Q: What does r2SCAN-D4//ωB97X-D3(BJ) give for the gas-phase electron-impact dissociative ionization e + CrO₂Br₂ → CrOBr₂⁺ + O + 2e (remark: not checked against measurements; the double hybrid and the other functionals disagree)?
A: The thermochemical threshold at 0 K is 14.36 eV.

Task: estimate the ωB97M-V//r2SCAN+rVV10 result for the reaction O-H* + AsH3 → O-AsH2* + H2 on a-SiO₂ with a surface OH coverage of 4.1 per nm² (1.45 nm² supercell) (remark: not checked against measurements; one patch of a glass that a learned potential made; the slab has a lower form).
Answer: reaction energy before product desorption, relative to the separated reactants 0.19 eV, ΔE_rxn (separated reactants → separated products) 0.28 eV and by-product desorption energy 0.09 eV

Q: What does RPBE//r2SCAN+rVV10 give for the reaction HF(g) → HF(surface, split or whole) on amorphous HfO2 with 6.7 OH per nm², after adsorbing 0.8 HF per nm² (1.20 nm² cell) (remark: not checked against measurements; a rebuilt layer, which a real surface needn't reach; one patch of a glass that a learned potential made)?
A: The ΔEr averaged over coverage from 0 to this value is -1.16 eV.

Task: estimate the r2SCAN+rVV10 result for a 5-layer stack of WS2 in AbA BcB CbC BcB CbC stacking (sites lettered from the bottom, anions in capitals) (remark: not checked against measurements).
Answer: conduction band edge Ec at 0.53 of the Γ–K distance from the zone center, relative to the vacuum level on the upper side -4.099 eV, CBM weight on layer 1 from the bottom 8 %, CBM weight on layer 2 from the bottom 22 %, CBM weight on layer 3 from the bottom 34 %, CBM weight on layer 4 from the bottom 27 % and CBM weight on layer 5 from the bottom 9 %